{"compound": "Cd₃Zn₂S₅", "space_group": "#44", "method": "PET-OMat-S (machine-learned potential)", "volume [Å³ per atom]": 24}
{"compound": "V₄AgTe₈(001)", "space_group": "#216", "system": "film thickness 5.4 Å", "method": "PBEsol", "theoretical energy band gap [eV]": 0.0}
{"compound": "Ti8SiC3", "space_group": "R-3m", "method": "r2SCAN", "a [Å]": 6.181, "lattice parameter c [Å]": 16.12}
{"compound": "Hf₅ZrSn₂Ge", "space_group": "#38", "method": "r2SCAN", "a [Å]": 3.803, "cell parameter along the b axis [Å]": 13.17, "lattice parameter c [Å]": 7.623, "ρ [g/cc]": 11.25, "average nearest-neighbor distance [Å]": 2.838, "average distance from Zr to its 12 nearest neighbors [Å]": 3.120}
{"compound": "NbPd₇(100)", "space_group": "#139", "system": "film thickness 7.8 Å", "method": "HSE06", "theoretical energy band gap [eV]": 0.0}
{"compound": "Sc₂CoNiGa₁₀", "space_group": "#123", "system": "neutral gallium antisite on the scandium site, 28-atom supercell, referenced to the pure elements", "method": "HSE06", "remark": "doubtful: it includes the strain energy of another functional's geometry", "E_f [eV]": 3.4}
{"compound": "GdNbO4", "space_group": "I41/a", "system": "(101) surface, 9.4 Å film", "method": "PBEsol", "magnetic moment per atom [μB/atom]": 1.2}
{"compound": "SnSi₄C₃Ge₂", "space_group": "#156", "method": "PBEsol", "density of states within about 0.4 eV of the Fermi energy [states/eV per atom]": 0.179}
{"compound": "ErRuAuSn", "space_group": "#119", "method": "HSE06", "magnetic moment per atom [μB/atom]": 0.8}
{"compound": "UOS(100)", "space_group": "#129", "system": "film thickness 5.6 Å", "method": "PBEsol", "remark": "doubtful", "E_vac − EF [eV]": 4.3}
{"compound": "Cd₅SSe₂Te₂(010)", "space_group": "#8", "system": "film thickness 8.8 Å", "method": "HISS", "remark": "doubtful: it includes the strain energy of another functional's geometry", "surface energy [J/m²]": 0.3}
{"compound": "TaPt₂S₂Se₄", "space_group": "#8", "system": "neutral sulfur antisite on the selenium site (site 3 of 4), 27-atom host supercell", "method": "HSE06+D3(BJ)", "density of states within about 0.4 eV of the Fermi energy [states/eV per atom]": 0.243}